[r2SCAN meta-GGA] GaMo3Se3 in P63/m, Al-for-Ga substitution (Al_Ga), 1/4 substitution: calculated electronic gap between occupied and empty levels = 0.000 eV
[HSE06 hybrid DFT] ordered Ga0.25Al0.75As in R3m, Pb-for-Al substitution (Pb_Al) (site 4 of 6), 1/18 substitution: calculated electronic gap between occupied and empty levels = 0.000 eV, maximum local spin moment = 0.105 μB
[DFT (PBEsol)] In2Al3PAs4 in P1, neutral As interstitial, 30-atom cell: calculated electronic gap between occupied and empty levels = 0.000 eV, calculated largest spacing between adjacent energy levels near the Fermi level = 0.255 eV
[DFT-LDA] Cd2P4Sr3 in C2/m, C-for-P substitution (C_P) (8-fold site), 1/16 substitution (remark: doubtful: the moment doesn't fit the electron count, so bands are partly filled on this k-mesh): calculated electronic gap between occupied and empty levels = 0.000 eV
[PBE0] O5Sc2V in I-4: calculated electronic gap between occupied and empty levels = 1.136 eV, maximum local spin moment = 1.023 μB
[HSE06 hybrid DFT] PbSnSeTe in P2/m, S substituting for Te (next to 2 Pb and 4 Sn), 25% S: calculated electronic gap between occupied and empty levels = 0.086 eV
[HISS] Bi2Ge3O9 in P63/m, P-for-O substitution (P_O) (next to 1 Ge), 1/18 substitution: calculated electronic gap between occupied and empty levels = 2.292 eV, M_tot per cell = 1 μB, maximum local spin moment = 0.445 μB
[PBE0-1/3] FeLa2LiO6 in R-3, Pd-for-Fe substitution (Pd_Fe), 1/4 substitution (remark: not the ground state): calculated electronic gap between occupied and empty levels = 2.064 eV, M_tot per cell = 10 μB, maximum local spin moment = 2.857 μB
[HSE06 hybrid DFT] Ag2Br2HgI2 in P2, neutral Hg self-interstitial (Hg_i), cell size N_atoms = 28: calculated electronic gap between occupied and empty levels = 1.736 eV
[r2SCAN meta-GGA] GeHf2O8Si in Cmm2, Er-for-Hf substitution (Er_Hf) (site 1 of 2), 1/8 substitution: calculated electronic gap between occupied and empty levels = 0.000 eV
[PBEsol+U] LiNbO3-type O3TiZn, P-for-O substitution (P_O), 1/24 substitution: calculated electronic gap between occupied and empty levels = 0.516 eV
[DFT-LDA] ordered In0.5Ga0.5Sb in Pmn21: calculated electronic gap between occupied and empty levels = 0.038 eV